First-principles data

With HSE06 ΔSCF on r2SCAN+rVV10 geometries, we obtain for a Sb atom (in C4H11N2Sb; bonded to 2 N, and to O of the surface) of the adsorbed product of the step O-Sb(NMe2)2* + H → O-Sb(NMe2)(NMeCH2)* + H2 (earlier: Sb(NMe2)3 binds at O-H and loses NMe2 as HNMe2) on α-cristobalite SiO2(101) with 4.9 single silanols per nm² (coverage 0.61 per nm²) (remark: its lab check passed, but had no case like this; its calibration, in a metal, may not carry over; the product may have lower forms; less sure, as electrons probably drifted into a level that the hole pulls down) a Sb 3d5/2 binding energy (referenced to the vacuum level of the adsorbate-free surface, calibrated to one measured line) of 535.77 eV. Calculations on a Sb atom (in C4H10O2Sb; bonded to 2 O, and to N of the surface) of the adsorbed product of the step N-H* + Sb(OEt)3 → N-Sb(OEt)2* + EtOH on (0001)-oriented β-Si$_3$N$_4$ with surface concentrations of 6.0 × 10¹⁴ NH$_2$/cm² and 6.0 × 10¹⁴ NH/cm² (coverage 0.67 per nm²) with PBEsol ΔSCF on r2SCAN+rVV10 geometries (remark: its lab check passed, but had no case like this; its calibration, in a metal, may not carry over; the product may have lower forms; less sure, as electrons probably drifted into a level that the hole pulls down) yield a Sb 3d5/2 binding energy (referenced to the vacuum level of the adsorbate-free surface, calibrated to one measured line) of 533.98 eV.